| compound | space group | method | result | experimental value |
|---|---|---|---|---|
| ScZrTc4 | P-3m1 | r2SCAN meta-GGA | ρ_calc 8.65 g cm⁻³; formation energy ΔE_cp relative to the most competing phases 7 meV atom⁻¹; cohesive energy of the solid 6.13 eV per atom; DOS at the Fermi level 0.97 per eV per atom | - |
| tetragonal BaSiI | No. 121 | r2SCAN meta-GGA | ρ_calc 4.02 g cm⁻³; cohesive energy of the solid 3.88 eV per atom | - |
| tetragonal BeNiMn2 | No. 129 | r2SCAN meta-GGA | ρ_calc 6.38 g cm⁻³; formation energy ΔE_cp relative to the most competing phases 118 meV atom⁻¹; cohesive energy of the solid 3.87 eV per atom; DOS at the Fermi level 0.48 per eV per atom | - |
| hexagonal Os3MoB4 | No. 187 | r2SCAN meta-GGA | ρ_calc 14.18 g cm⁻³; formation energy ΔE_cp relative to the most competing phases 124 meV atom⁻¹; cohesive energy of the solid 7.05 eV per atom; DOS at the Fermi level 0.38 per eV per atom | - |
| rhombohedral Hf3O | No. 167 | r2SCAN meta-GGA | ρ_calc 13.43 g cm⁻³; formation energy ΔE_cp relative to the most competing phases 0 meV atom⁻¹; DOS at the Fermi level 0.25 per eV per atom | - |
| pilsenite (Bi4Te3) | No. 166 | rev-vdW-DF2 | ρ_calc 8.31 g cm⁻³; formation energy ΔE_cp relative to the most competing phases -10 meV atom⁻¹; DOS at the Fermi level 0.023 per eV per atom | density 8.45 g/cm³ (pilsenite) |
| monoclinic barium monoferrite (BaFe2O4) | No. 4 | r2SCAN+U | ρ_calc 4.57 g cm⁻³; formation energy ΔE_cp relative to the most competing phases 12 meV atom⁻¹ | BaFe2O4 (hexagonal, P63/mmc): density 4.78 g/cm³ (298 K, X-ray) |
| Li2Cu5S5 | R3m | r2SCAN meta-GGA | ρ_calc 4.34 g cm⁻³; formation energy ΔE_cp relative to the most competing phases 11 meV atom⁻¹; cohesive energy of the solid 3.69 eV per atom; DOS at the Fermi level 0.67 per eV per atom | - |
| tetragonal GaTlO2 | No. 122 | r2SCAN meta-GGA | ρ_calc 7.95 g cm⁻³; formation energy ΔE_cp relative to the most competing phases 26 meV atom⁻¹; cohesive energy of the solid 4.20 eV per atom | - |
| trigonal Al2SeO6 | No. 150 | r2SCAN meta-GGA | ρ_calc 4.75 g cm⁻³; formation energy ΔE_cp relative to the most competing phases 29 meV atom⁻¹; cohesive energy of the solid 5.06 eV per atom | - |
| LiPd4O5 | P2/m | r2SCAN meta-GGA | ρ_calc 7.20 g cm⁻³; cohesive energy of the solid 4.07 eV per atom; DOS at the Fermi level 0.313 per eV per atom | - |
| MgZnSb4 | P41 | r2SCAN meta-GGA | ρ_calc 4.76 g cm⁻³; formation energy ΔE_cp relative to the most competing phases 41 meV atom⁻¹; cohesive energy of the solid 2.38 eV per atom | - |
| VRuIr6 | Pm-3m | r2SCAN meta-GGA | ρ_calc 19.44 g cm⁻³; formation energy ΔE_cp relative to the most competing phases 32 meV atom⁻¹; cohesive energy of the solid 6.98 eV per atom; DOS at the Fermi level 0.84 per eV per atom | - |
| rhombohedral nickel sesquioxide (Ni2O3) | No. 167 | r2SCAN+U | ρ_calc 6.03 g cm⁻³; formation energy ΔE_cp relative to the most competing phases 56 meV atom⁻¹; DOS at the Fermi level 0.30 per eV per atom | Ni2O3 (phase not stated): density 4.83 g/cm³ |
| tetragonal AlPt2Ti2Sb | No. 122 | DFT (PBEsol) | ρ_calc 9.48 g cm⁻³; formation energy ΔE_cp relative to the most competing phases -26 meV atom⁻¹ | - |
| TiO(SeO3) | P21/c | r2SCAN+rVV10 | ρ_calc 3.99 g cm⁻³; cohesive energy of the solid 5.19 eV per atom | - |
| Sr7Al6HfO18 | R-3 | r2SCAN meta-GGA | ρ_calc 4.43 g cm⁻³; cohesive energy of the solid 6.10 eV per atom | - |
| rhombohedral Si2As | No. 166 | r2SCAN+rVV10 | ρ_calc 3.30 g cm⁻³; formation energy ΔE_cp relative to the most competing phases 27 meV atom⁻¹; cohesive energy of the solid 4.28 eV per atom | - |
| hexagonal tantalum disulfide (TaS2) | No. 186 | optB86b-vdW | ρ_calc 6.97 g cm⁻³; formation energy ΔE_cp relative to the most competing phases -3 meV atom⁻¹; DOS at the Fermi level 0.81 per eV per atom | TaS2 (2s, P63/mmc): density 6.93 g/cm³ (x-ray) |
| hexagonal FeCa3N3 | No. 176 | r2SCAN meta-GGA | ρ_calc 3.28 g cm⁻³; formation energy ΔE_cp relative to the most competing phases -17 meV atom⁻¹; cohesive energy of the solid 4.54 eV per atom | - |
| hexagonal GaPt | No. 191 | r2SCAN meta-GGA | ρ_calc 12.49 g cm⁻³; formation energy ΔE_cp relative to the most competing phases 104 meV atom⁻¹; cohesive energy of the solid 4.85 eV per atom; DOS at the Fermi level 0.24 per eV per atom | - |
| monoclinic ordered Hf0.5Ti0.5O2 | No. 15 | r2SCAN meta-GGA | ρ_calc 7.66 g cm⁻³; formation energy ΔE_cp relative to the most competing phases 6 meV atom⁻¹; cohesive energy of the solid 7.29 eV per atom | Hf0.5Ti0.5O2 (Pbcn): density 7.21 g/cm³ |
| orthorhombic Pd3CuO4 | No. 65 | r2SCAN+U | ρ_calc 7.68 g cm⁻³; formation energy ΔE_cp relative to the most competing phases 5 meV atom⁻¹; DOS at the Fermi level 0.11 per eV per atom | - |
| tetragonal Ta4HfC4 | No. 87 | r2SCAN meta-GGA | ρ_calc 14.03 g cm⁻³; formation energy ΔE_cp relative to the most competing phases 59 meV atom⁻¹; cohesive energy of the solid 8.38 eV per atom; DOS at the Fermi level 0.42 per eV per atom | - |